First-principles data

* orthorhombic Al4Ti7NaN4 (Aem2, no. 39), dopants far apart: PET-OMAD-S (machine-learned potential) E(pair) − E(isolated defects) -0.053 eV
* monoclinic Cd7MgSe4Te4 (Cm, no. 8), middle pair: r2SCAN+D3(BJ)-ATM (remark: doubtful: it includes the strain energy of another functional's geometry) E(pair) − E(isolated defects) 0.106 eV